Calculated properties

Ga3AsSb2 [I-4m2], (100) surface plane, 4.2 Å film by DFT (PBEsol) → surface energy 0.5 J/m2
KBiS2 (potassium bismuth sulfide), thin (11-20)-oriented layer, about 10 Å thick, with Ag for the outermost K by WC → computed band gap 0.7 eV
SiO2, thin (110)-oriented layer, about 12 Å thick by HSE06@PBE → computed smallest direct gap 5.645 eV
theta-Al2Cu, Fe replacing Cu, 1 in 8 by DFT (PBEsol) → substitution energy -0.3 eV
TaNbCN [R3m], neutral C vacancy, 28-atom cell by DFT (PBEsol) → mean outward shift of the defect site's first shell of neighbours -0.024 Å, largest shift of a host atom 0.056 Å
PdAu [R-3m], Pt substituting for Pd, under +0.8% of biaxial strain in the (0001) plane ({111} on the underlying cubic axes), 1 in 16 by DFT (PBEsol) → lattice constant a 2.840 Å, lattice constant c 13.61 Å, mean distance from the doped site to its 12 nearest neighbours 2.819 Å, change in volume per atom 0.045 %
InGaAsBi [R3m], (11-20) surface, 6.6 Å film by DFT (r2SCAN) → computed smallest direct gap 0.539 eV
wurtzite GaAs [P6_3mc], (10-10) surface plane, 13.9 Å film by SevenNet-l3i5 (machine-learned potential) → surface energy 0.5 J/m2 [experimental value: GaAs (F-43m): surface energy 0.76 J/m² (single crystal, (110) face, double cantilever beam)]